* Au1 Ca1 Si1 (P-6m2), (11-21) slab: DFT-r2SCAN workfunction 3.67 eV
* 3R-CaSi2 (R-3m), (10-11) surface: DFT-r2SCAN surface energy γ 1.03 J m-2
* ordered Sn0.5Ge0.5S2 (C2/m): r²SCAN+rVV10 E_form -0.41 eV/atom
* Cs1 Pb5 Pd3 (P6/mmm), (0001) slab: DFT-r2SCAN workfunction 2.10 eV
* schafarzikite-type MgSb2O4: DFT-r2SCAN computed VBM–CBM gap 2.82 eV
* Ga1 Li1 Se2 (Pna21): DFT-r2SCAN optical dielectric constant calculated with r2SCAN 5.30
* B1 Os1 (P63/mmc), (10-12) slab: DFT-PBE workfunction 4.98 eV
* As4 Ti1 W4 (I4/m), (130) slab: DFT-r2SCAN workfunction 4.53 eV